Calculated properties

formula  space group  method  remark  result
BaMnSc2S5 (barium manganese scandium sulfide)  No. 11  r2SCAN+U+rVV10  -  maximum atomic magnetic moment μ_max 4.33 μ_B; magnetization 0.00 T; energy advantage of parallel spin alignment over the best alternative arrangement -35 meV per magnetic atom
RhVS3 (rhodium vanadium sulfide)  No. 161  r2SCAN+rVV10  -  maximum atomic magnetic moment μ_max 1.61 μ_B; magnetization 0.28 T; magnitude of the spin polarisation of the Fermi-level density of states 100 %; energy advantage of parallel spin alignment over the best alternative arrangement 15 meV per magnetic atom
VO2 (vanadium oxide)  No. 29  HSE  -  maximum atomic magnetic moment μ_max 0.79 μ_B; magnetization 0.40 T; energy advantage of parallel spin alignment over the best alternative arrangement 10 meV per magnetic atom
PdGa2O3 (palladium gallium oxide)  No. 160  r²SCAN  the magnetic order is undecided  maximum atomic magnetic moment μ_max 0.41 μ_B; magnetization 0.00 T; magnitude of the spin polarisation of the Fermi-level density of states 0.00 %; energy advantage of parallel spin alignment over the best alternative arrangement -1 meV per magnetic atom
Cr2IrSe5 (chromium iridium selenide)  No. 2  r2SCAN+rVV10  -  maximum atomic magnetic moment μ_max 2.91 μ_B; magnetization 0.40 T; magnitude of the spin polarisation of the Fermi-level density of states 28 %; energy advantage of parallel spin alignment over the best alternative arrangement 14.2 meV per magnetic atom
V2FeC2 (vanadium iron carbide)  No. 139  r²SCAN  -  maximum atomic magnetic moment μ_max 2.28 μ_B; magnetization 0.00 T; magnitude of the spin polarisation of the Fermi-level density of states 0.00 %; energy advantage of parallel spin alignment over the best alternative arrangement -5 meV per magnetic atom
intermetallic GdV  No. 63  r²SCAN  -  maximum atomic magnetic moment μ_max 7.60 μ_B; magnetization 1.92 T; magnitude of the spin polarisation of the Fermi-level density of states 14 %
LaCo2AlO5 (lanthanum cobalt aluminum oxide)  No. 63  r2SCAN+U  -  maximum atomic magnetic moment μ_max 2.57 μ_B; magnetization 0.00 T; energy advantage of parallel spin alignment over the best alternative arrangement -9 meV per magnetic atom